DFT-r2SCAN predicts that the (001) face of tetragonal Rh2CoSb (terminated by a half-occupied layer of CoSb, with 2 Rh beneath) has a m_loc of the uppermost Co sites of 2.16 Bohr magnetons. DFT-HSE06 predicts that diffusion of interstitial Cu in silicon (diamond-cubic, charge state +1) has a migration energy for three-dimensional diffusion of 0.15 eV. DD-RSH-CAM predicts that Si replacing As in MgAs4 (P41212) (site 8b, x/a = 0.07, y/b = 0.68, z/c = 0.8) has a donor level (0/1+) above E_v of 0.30 eV, a donor level (0/1+) below E_c of 1.17 eV, an acceptor level (1-/0) above E_v of 0.38 eV and an acceptor level (1-/0) below E_c of 1.09 eV. r²SCAN+rVV10 predicts that ReTe2 (P-1) has an area-normalized exfoliation energy of 21.5 meV/Å², an E_exf per atom of 79 meV/atom and an ionisation energy I of the free-standing layer of 4.82 eV.